compound	system	functional	remark	result
Co(CO)3(NO) adsorbed on OH-terminated amorphous HfO2 (6.7 OH nm⁻²)	molecularly adsorbed at 0.84 per nm²	r2SCAN+rVV10	one small patch, and a learned potential made the glass	slab deformation energy 0.03 eV; distortion energy of the adsorbate, E_dist,ads 0.06 eV; E_int between the deformed adsorbate and surface -0.78 eV; adsorption energy contribution from nonlocal vdW correlation -0.45 eV
oxygen adatom on the clean In0.5Ga0.5As (110) surface	adsorbate surface density 0.69 × 10¹⁸ m⁻²	r2SCAN+rVV10	the alloy is an ordered stand-in; a bond of the surface opens	slab deformation energy 0.99 eV; E_int between the deformed adsorbate and surface -5.52 eV; adsorption energy contribution from nonlocal vdW correlation -0.07 eV; ΔE_ZPE on adsorption 0.08 eV; highest harmonic vibrational frequency of the adsorbate 730 cm-1
HNEt2 adsorbed on α-cristobalite SiO2(101) with 2.4 OSiMe3 and 2.4 OH per nm²	molecularly adsorbed at 0.61 per nm²	r2SCAN+rVV10	distant slab atoms move, so it may depend on the cell's size; one of several forms of this termination	slab deformation energy 0.35 eV; distortion energy of the adsorbate, E_dist,ads 0.02 eV; E_int between the deformed adsorbate and surface -1.20 eV; adsorption energy contribution from nonlocal vdW correlation -0.51 eV
atomic chlorine on the bare silicon (100) surface with p(2×2) tilted dimers	adsorbate surface density 0.85 × 10¹⁸ m⁻²	r2SCAN+rVV10	-	slab deformation energy 0.45 eV; E_int between the deformed adsorbate and surface -4.50 eV; adsorption energy contribution from nonlocal vdW correlation -0.09 eV; ΔE_ZPE on adsorption 0.03 eV; highest harmonic vibrational frequency of the adsorbate 524 cm-1
Zr(NEtMe)4 adsorbed on bare W(110)	molecularly adsorbed at 0.67 per nm²	r2SCAN+rVV10	-	slab deformation energy 0.50 eV; distortion energy of the adsorbate, E_dist,ads 1.70 eV; E_int between the deformed adsorbate and surface -6.18 eV; adsorption energy contribution from nonlocal vdW correlation -1.64 eV
SiMe3(OMe) adsorbed on bare NiAl(110)	molecularly adsorbed at 1.08 per nm²	r2SCAN+rVV10	-	slab deformation energy 0.20 eV; distortion energy of the adsorbate, E_dist,ads 0.19 eV; E_int between the deformed adsorbate and surface -1.12 eV; adsorption energy contribution from nonlocal vdW correlation -0.43 eV
GeCl4 adsorbed on hydroxylated monoclinic ZrO2(-111), with 4.5 bridging OH per nm²	coverage 0.75 per nm², intact	r2SCAN+rVV10	a bond of the surface opens	slab deformation energy 2.08 eV; distortion energy of the adsorbate, E_dist,ads 3.05 eV; E_int between the deformed adsorbate and surface -7.16 eV; adsorption energy contribution from nonlocal vdW correlation -0.57 eV; ΔE_ZPE on adsorption 0.03 eV; highest harmonic vibrational frequency of the adsorbate 387 cm-1
EtSH adsorbed on Ge(100)-(2×1), with one Cl on each dimer atom	coverage 0.78 per nm², intact	r2SCAN+rVV10	-	slab deformation energy 0.00 eV; distortion energy of the adsorbate, E_dist,ads 0.00 eV; E_int between the deformed adsorbate and surface -0.27 eV; adsorption energy contribution from nonlocal vdW correlation -0.17 eV
B2H6 adsorbed on amorphous Al2O3 with 7.2 F per nm²	coverage 0.90 per nm², intact	r2SCAN+rVV10	one small patch, and a learned potential made the glass; the surface is metastable, as it has a lower form	slab deformation energy 0.11 eV; distortion energy of the adsorbate, E_dist,ads 0.05 eV; E_int between the deformed adsorbate and surface -0.73 eV; adsorption energy contribution from nonlocal vdW correlation -0.17 eV
SiH2(NEt2)2 adsorbed on bare Cu(111)	molecularly adsorbed at 0.67 per nm²	r2SCAN+rVV10	-	slab deformation energy 0.14 eV; distortion energy of the adsorbate, E_dist,ads 1.15 eV; E_int between the deformed adsorbate and surface -3.08 eV; adsorption energy contribution from nonlocal vdW correlation -0.91 eV
imidazole adsorbed on 4H-SiC(0001), with one OH on each top Si atom	molecularly adsorbed at 1.02 per nm²	r2SCAN+rVV10	an idealized termination	slab deformation energy 0.21 eV; distortion energy of the adsorbate, E_dist,ads 0.01 eV; E_int between the deformed adsorbate and surface -0.73 eV; adsorption energy contribution from nonlocal vdW correlation -0.25 eV
BuSH adsorbed on Ru(0001), with a quarter layer of O in hcp hollows (2×2)	coverage 0.99 per nm², intact	r2SCAN+rVV10	-	slab deformation energy 0.07 eV; distortion energy of the adsorbate, E_dist,ads 0.10 eV; E_int between the deformed adsorbate and surface -2.08 eV; adsorption energy contribution from nonlocal vdW correlation -0.62 eV
CO2 on mixed F/NH-terminated β-Si3N4(0001), 6.0 F and 6.0 NH per nm²	molecularly adsorbed at 0.67 per nm²	r2SCAN+rVV10	-	slab deformation energy 0.01 eV; distortion energy of the adsorbate, E_dist,ads 0.00 eV; E_int between the deformed adsorbate and surface -0.28 eV; adsorption energy contribution from nonlocal vdW correlation -0.13 eV; ΔE_ZPE on adsorption 0.02 eV; highest harmonic vibrational frequency of the adsorbate 2409 cm-1
AlMe3 adsorbed on TiN(111), with a full layer of O in the places of the next N	molecularly adsorbed at 1.08 per nm²	r2SCAN+rVV10	an idealized termination; at best metastable, as a reacted form is lower in r2SCAN+rVV10; a bond of the surface opens	slab deformation energy 1.67 eV; distortion energy of the adsorbate, E_dist,ads 1.59 eV; E_int between the deformed adsorbate and surface -4.35 eV; adsorption energy contribution from nonlocal vdW correlation -0.34 eV
HfCl4 adsorbate on a clean ZrN(100) substrate	molecularly adsorbed at 0.73 per nm²	r2SCAN+rVV10	-	slab deformation energy 0.60 eV; distortion energy of the adsorbate, E_dist,ads 2.95 eV; E_int between the deformed adsorbate and surface -8.46 eV; adsorption energy contribution from nonlocal vdW correlation -0.68 eV; ΔE_ZPE on adsorption 0.03 eV; highest harmonic vibrational frequency of the adsorbate 299 cm-1
MeOH adsorbed on fluorinated rutile TiO2(110), with 5.2 terminal F and 5.2 bridging F per nm²	molecularly adsorbed at 0.87 per nm²	r2SCAN+rVV10	the surface is metastable, as it has a lower form	slab deformation energy 0.96 eV; distortion energy of the adsorbate, E_dist,ads 0.04 eV; E_int between the deformed adsorbate and surface -1.60 eV; adsorption energy contribution from nonlocal vdW correlation -0.23 eV; ΔE_ZPE on adsorption 0.09 eV; highest harmonic vibrational frequency of the adsorbate 3449 cm-1
EtSH adsorbed on diamond(100)-(2×1), with one H on each dimer atom	coverage 0.99 per nm², intact	r2SCAN+rVV10	-	slab deformation energy 0.00 eV; distortion energy of the adsorbate, E_dist,ads 0.00 eV; E_int between the deformed adsorbate and surface -0.33 eV; adsorption energy contribution from nonlocal vdW correlation -0.24 eV
EtSH adsorbed on amorphous InGaZnO4 with 6.9 OH per nm²	molecularly adsorbed at 0.86 per nm²	r2SCAN+rVV10	one small patch, and a learned potential made the glass; the surface is metastable, as it has a lower form	slab deformation energy 0.23 eV; distortion energy of the adsorbate, E_dist,ads 0.03 eV; E_int between the deformed adsorbate and surface -1.08 eV; adsorption energy contribution from nonlocal vdW correlation -0.34 eV